| crystal | space group | system | method | calculated band gap [eV] |
|---|---|---|---|---|
| NiAu5(100) | C2/m, no. 12 | film thickness 17.5 Å | HSEsol | 0.0 |